DFT (r2SCAN) run on NiY (space group Cmcm) finished: N(EF) = 0.74 per eV per atom
DFT (r2SCAN) run on Au3Cu2Ta (space group P4/mmm) finished: N(EF) = 0.49 per eV per atom
r2SCAN+rVV10 run on Bi2Mg2Ba3Sb2 (space group C2/m) finished: N(EF) = 0.094 per eV per atom
DFT (r2SCAN) run on SnNi8Mg3 (space group R3m) finished: N(EF) = 0.91 per eV per atom
r2SCAN+rVV10 run on Bi5SnLa8 (space group I-4) finished: N(EF) = 0.66 per eV per atom
DFT (r2SCAN) run on CoVZr (space group Amm2) finished: N(EF) = 0.83 per eV per atom
DFT (r2SCAN) run on Al2Mg3 (space group P4_132) finished: N(EF) = 0.33 per eV per atom
DFT (r2SCAN) run on AgLaSi (space group P6_3/mmc) finished: N(EF) = 0.15 per eV per atom
DFT (r2SCAN) run on Al4Ac3Si6 (space group P-3m1) finished: N(EF) = 0.32 per eV per atom
DFT (r2SCAN) run on YRhAl2 (space group Cmcm) finished: N(EF) = 0.61 per eV per atom
r2SCAN+rVV10 run on AgSr2Si (space group R3m) finished: N(EF) = 0.41 per eV per atom
DFT (r2SCAN) run on Ni9MnVNb (space group R3m) finished: N(EF) = 0.39 per eV per atom
DFT (r2SCAN) run on La6CN3F2 (space group C2/m) finished: N(EF) = 0.33 per eV per atom
DFT (r2SCAN) run on In2Ag3Sr2 (space group Cmcm) finished: N(EF) = 0.40 per eV per atom
DFT (r2SCAN) run on AuSc3 (space group Immm) finished: N(EF) = 0.71 per eV per atom
DFT (r2SCAN) run on Au2MgCa6 (space group Immm) finished: N(EF) = 0.79 per eV per atom
DFT (r2SCAN) run on Ta8N (space group P4_2/mnm) finished: N(EF) = 0.71 per eV per atom
DFT (r2SCAN) run on Ag7Au2 (space group P-62m) finished: N(EF) = 0.25 per eV per atom
DFT (r2SCAN) run on Zn2Cu3Ni2 (space group P-1) finished: N(EF) = 0.46 per eV per atom
r2SCAN+rVV10 run on BaYNiTe3 (space group C2/m) finished: N(EF) = 0.26 per eV per atom
r2SCAN+rVV10 run on Bi3SbTe2 (space group C2/c) finished: N(EF) = 0.64 per eV per atom
DFT (r2SCAN) run on Na2Mn2TaSe6 (space group C2/m) finished: N(EF) = 0.14 per eV per atom
DFT (r2SCAN) run on SnPd2IrSc4 (space group R-3m) finished: N(EF) = 0.52 per eV per atom
DFT (r2SCAN) run on Sn4MnNb (space group P6_222) finished: N(EF) = 0.49 per eV per atom